| Compound | Space group | System | Theory | Remark | Formation energy [eV per atom] | experiment |
|---|---|---|---|---|---|---|
| Sn2AsTe | R3m | - | HSE06 | doubtful: it includes the strain energy of another functional's geometry | -0.08 | - |
| MnCoSe2 | P-4m2 | - | rVV10 | doubtful | -0.27 | - |
| Pt2Ni2Cu3Ru | I4mm | - | rVV10 | doubtful: it includes the strain energy of another functional's geometry | 0.14 | - |
| NbSn2PtS8 | P2/m | - | vdW-DF2 | - | -0.57 | - |
| IrSn4 | P4/nbm | - | vdW-DF2 | - | 0.02 | - |
| V4W3Cr | P4/mmm | - | SevenNet-l3i5 (machine-learned potential) | - | -0.11 | - |
| Ca3SiN3 | R-3 | - | LDA | doubtful: it includes the strain energy of another functional's geometry | -1.37 | - |
| Y3Ge2 | P4/mbm | - | vdW-DF3-opt1 | doubtful: it includes the strain energy of another functional's geometry | -0.86 | - |
| Sr3Ca3Sn2Si | P-62c | - | GGA-PBEsol | - | -0.60 | - |
| SiC3O8 | C2 | - | HSE06 | - | -1.40 | - |
| CaAl2O4 (monocalcium aluminate) | P21/m | - | r²SCAN | - | -3.38 | CaAl2O4 (orthorhombic): formation enthalpy -2326 kJ/mol |
| MgIn2AlSn2 | Ibam | - | HSE06 | doubtful: it includes the strain energy of another functional's geometry | 0.02 | - |
| Ti2VC3 | I4/mmm | - | HSE06 | doubtful: it includes the strain energy of another functional's geometry | -0.86 | - |
| Al5In2GaSb4As4 | P1 | - | PBEsol+D3(BJ) | doubtful: it includes the strain energy of another functional's geometry | 0.03 | - |
| Ca2OS | Pmmn | - | GGA-PBEsol | - | -2.56 | - |
| Sr4RuGaO8 | Cmmm | - | HSE06 | not the ground state | -2.34 | - |
| In3GaAl2N6 | C2 | - | r²SCAN | - | -0.65 | - |
| Pt6NiZn2 | Fmmm | - | r²SCAN | - | -0.31 | - |
| ordered Sn0.25Ge0.75 | Imm2 | - | HSE06 | doubtful: it includes the strain energy of another functional's geometry | 0.08 | - |
| Ti3Te2 | I4/mmm | - | r2SCAN+D3(BJ) | - | -0.64 | - |
| BaSrMgGa2As4 | Cm | - | SevenNet-0 (machine-learned potential) | - | -0.76 | - |
| SrIr2Si2 | I4/mmm | - | PET-OMat-S (machine-learned potential) | - | -0.86 | - |
| Rb2InBiI6 | R3 | - | MACE-MPA-0 (machine-learned potential) | - | -1.06 | - |
| Al5P2AsSb2 | Imm2 | - | GGA-PBEsol | - | -0.33 | - |
| ScAuGa | P-62m | - | GGA-PBEsol | - | -0.79 | - |
| CaIn2TeS3 | C2 | - | HSE06 | - | -0.95 | - |
| Ta3W2Mo2 | P-1 | - | MACE-MPA-0 (machine-learned potential) | - | -0.09 | - |
| CoAg3Al3 | R3m | - | MACE-MPA-0 (machine-learned potential) | - | 0.01 | - |
| CaLaS2 | P4/mmm | - | optB88-vdW | doubtful: it includes the strain energy of another functional's geometry | -2.37 | - |
| Cs2K3CuBi2 | R3m | - | PET-OMat-S (machine-learned potential) | - | -0.30 | - |
| SnZnTe2 | P63mc | two-dimensional (2D) nanosheet, 1 layer | TM | doubtful: it includes the strain energy of another functional's geometry | -0.15 | - |
| Hg4PoTe3 | Pm-3m | - | PET-MAD-S 1.6 (machine-learned potential) | - | -0.04 | - |